monoclinic hafnium oxide, Al replacing Hf adjacent to Li in an interstitial position (Al_Hf–Liᵢ), charge +1, spin 1/2, about C1 symmetry, nucleus: O with 3 Hf at 2.09 to 2.17 Å and 1 O at 2.17 Å, 2.17 Å from the atom with the most spin
functional: r²SCAN on HSE06 geometries
¹⁷O NQCC: -5.99 MHz
Voronoi spin population of the atom: 0.433 electrons

boron-doped amorphous silica (4 B per 15 Si, Si₃₀B₈O₇₂ supercell), reaction Si-O + HCl → Si-Cl + H-O of one molecule with one Si-O bond, for a single site chosen for its low-energy transition state, bond length 1.62 Å, the Si under attack bound to 4 O and the departing O to 1 B and 1 Si at 136° to that bond
functional: r²SCAN on r²SCAN+rVV10 geometries
remark: barely checked against measurements; the glass is a bond-switching model; probably about 0.2 eV too low, to judge by coupled cluster on molecules
E(TS) − E(free molecule) − E(empty glass): 1.01 eV
activation barrier ΔE‡ referenced to the molecule's most stable precursor state at the bond: 1.09 eV

N adsorbed on free-standing monolayer 1T-PtS₂
functional: dielectric-dependent range-separated hybrid r²SCAN
most stable charge state for EF at midgap: 0.00 e
most positive stable charge state: 1 e
minimum stable charge state: -1 e

bare, unpassivated (110) GaAs, N atom (bonded to 2 C and Zr; one of 2 alike) of intact adsorbed Zr(NMe2)4, adsorption density 0.74 nm⁻²
functional: PBEsol ΔSCF on r²SCAN+rVV10 geometries
remark: not checked against measurements
N 1s core-electron binding energy shift (ΔCEBE) from N attached to 2 C and one Zr in gaseous Zr(N(CH3)2)4: 0.31 eV